Simulation summary

hybrid DFT (HSE06) predicts that an In-site vacancy near the interface of Al₂O₃ atop In-terminated InP(001) (interface 1, upper (001) surface of InP, cation-terminated, adjoining Al₂O₃: site 1.2 Å within InP, bonded to 2 O + 2 P) (remark: one site in one model; a metastable level; the defect moves or rebonds away from this site; this method missed its lab check; includes rebonding) has an ET,vert(0→-1) − EV(InP) of 1.80 eV, an E_rel (q: 0 → -1, after the vertical transition) of 0.70 eV and an offset ΔQ of the potential energy minima in the configuration coordinate diagram, 0/-1 of 22.6 amu^½ Å.